First-principles data

| Crystal | Symmetry | System | Functional | Remark | Result |
|---|---|---|---|---|---|
| Ge2As2Te5 | P-3m1, no. 164 | holes in the valence band | r²SCAN+SOC | The undoped crystal's own electrons and holes change the coefficient by 10 μV/K or more up to 10¹⁸ per cm³ at 300 K, up to 10¹⁹ at 600 K and up to 10²⁰ at 900 K, and the second set's often at heavier doping and lower temperature too. Those values, of which some even have their sign reversed, hang on the gap, and on giving electrons and holes the same relaxation time. r2SCAN usually makes a gap too narrow. HSE06 gives these bands a gap of 0.37 eV | (PF/τ)_max (300 K, abs(S) ≥ 100 μV/K) 34 ×10¹⁰ W/(m K² s) |
| Cr2VS4 | C2/m, no. 12 | - | DFT-r2SCAN | - | largest gap in the phonon spectrum 19 cm⁻¹ |
| V3FeRu | C2/m | - | r²SCAN+SOC | - | orbital moment of Fe with magnetisation in the [0.11 0 1] direction 0.053 μ_B; orbital moment of Ru with magnetisation in the [0.11 0 1] direction 0.007 μ_B; μ_orb of Fe (spins ∥ b) 0.050 μ_B; μ_orb of Ru (spins ∥ b) 0.009 μ_B |
| RuIn3 | P42/mnm, no. 136 | - | DFT-r2SCAN | - | electron polaron effective mass 0.87 m_0; polaron effective mass mp* (holes) 0.37 m_0 |
| alpha-Al2O3 | R-3c, no. 167 | complex of a Hf-for-Al substitution and a Cl-for-O substitution | DFT-r2SCAN | Cl_O–Hf_Al(0) is lower with its parts further apart; the host may rearrange around Cl_O–Hf_Al(-2) | (0/2-) transition level above the valence band 6.56 eV |
| GdOs2Al2B | P4/mmm | - | DFT-r2SCAN | - | magnitude of e²qQ/h at the Os site 438 MHz; max. NQR freq. (Os) 249 MHz |
| Ca4IrPd | C2/c, no. 15 | 193Ir Mössbauer spectroscopy | DFT-r2SCAN | - | iridium quadrupole splitting Δ -4.99 mm/s; electric field gradient (EFG) Vzz at iridium nuclei -32.1 ×10²¹ V/m²; η of the EFG at Ir 0.23 |
| Sr2MgAs2 | Cmc21, no. 36 | - | r²SCAN+rVV10 and r²SCAN | - | polaron effective mass mp* (holes) 1.0 m_0 |
| I41md NbAs(001) on F-43m LiZnP(110) | - | - | r²SCAN+rVV10 | - | dipole potential step across the interface 0.88 eV |
| C8H7CuO2S | Pc, no. 7 | - | r²SCAN+SOC | - | S (undoped, τ ∝ 1/DOS, 600 K) 525 uV/K; S (undoped, τ ∝ 1/DOS, 900 K) 558 uV/K |
| K2TiSb2S6 | C2/m, no. 12 | - | r²SCAN+rVV10 shifted to the HSE06 gap | - | refractive index at 589 nm 1.86 |
| Tl2HfSe3 | P21/m | Se vacancy, site 2e at 0.13 0.25 0.69 | DD-RSH-CAM | further charges may be stable | (2+/+) double donor level above the valence band 0.56 eV; (2+/+) double donor level below the conduction band 0.53 eV; (+/0) donor level above the valence band 0.77 eV; donor ionization energy (+/0) 0.32 eV |
| Co6NiRh | P-6m2, no. 187 | - | r²SCAN+SOC | - | magnetic anisotropy energy density 0.55 MJ/m³; anisotropy energy E_ani 0.043 meV per magnetic atom; anisotropy field 0.84 T; κ (magnetic hardness) 0.51; theoretical (BH)_max 533 kJ/m³ |
| amorphous aluminum silicon lanthanum barium oxide (Si/(Al+Si+La+Ba) = 0.21, La/(Al+Si+La+Ba) = 0.12, Ba/(Al+Si+La+Ba) = 0.09) | - | - | r²SCAN+U with HSE06's shift | a learned potential made the glass | calculated E_Tauc 6.024 eV; refractive index at 633 nm 1.691 |
| Mg2CoPt9 | P4/mmm, no. 123 | - | r²SCAN+SOC | - | magnetic anisotropy energy density 1.29 MJ/m³; anisotropy energy E_ani 1.4 meV per magnetic atom |
| CsK2Sc(PO4)2 | P-3m1, no. 164 | at T = 300 K | DFT-r2SCAN | - | lattice thermal conductivity along the a axis 2.0 W/m-K; LTC along the b-axis 2.0 W/m-K; c-axis lattice thermal conductivity 0.99 W/m-K |
| MgZr2Ir5B2 | P4/mbm, no. 127 | - | DFT-r2SCAN | - | electric field gradient (EFG) Vzz at boron nuclei -0.27 ×10²¹ V/m²; magnitude of e²qQ/h at the B site 0.265 MHz |
| Sc2WO6 | P42/mnm | Sc vacancy | r²SCAN with HSE06 band edges | - | number of unpaired spins in charge state +1 0.00; number of unpaired spins in charge state 0 1; number of unpaired spins in charge state -1 0.00 |
| CsPbErCl6 | P312 | - | DFT-HSE06 | 4f levels left out | calculated Eg (with SOC) 4.62 eV; calculated minimum direct band gap with spin-orbit coupling 4.64 eV |
| La2AlN3 | C2/c | holes | HSE06+SOC | - | maximum power factor per unit relaxation time (PF/τ) at 600 K 28 ×10¹⁰ W/(m K² s); maximum power factor per unit relaxation time (PF/τ) at 900 K 37 ×10¹⁰ W/(m K² s) |
| Ba4PdAu | P4/mmm | - | DFT-r2SCAN | - | η of the EFG at Ba 0.23; magnitude of e²qQ/h at the Ba site 0.713 MHz; max. NQR freq. (Ba) 0.360 MHz |
| MnGa2TeO8 | Cmmm, no. 65 | - | r²SCAN+SOC | - | orbital moment of Mn with magnetisation in the [0.12 1 0] direction -0.016 μ_B; orbital moment of Mn with magnetisation in the [1 −0.11 0] direction -0.019 μ_B |
| Y2IrAuGa4 | Amm2, no. 38 | - | DFT-r2SCAN | - | electric field gradient (EFG) Vzz at iridium nuclei 12.1 ×10²¹ V/m²; η of the EFG at Ir 0.34; magnitude of e²qQ/h at the Ir site 239 MHz; max. NQR freq. (Ir) 122 MHz; electric field gradient (EFG) Vzz at gold nuclei 15.1 ×10²¹ V/m²; η of the EFG at Au 0.36 |
| Li4GaOsO6 | C2 | - | DFT-r2SCAN | - | electric field gradient (EFG) Vzz at osmium nuclei 3.84 ×10²¹ V/m²; η of the EFG at Os 0.74 |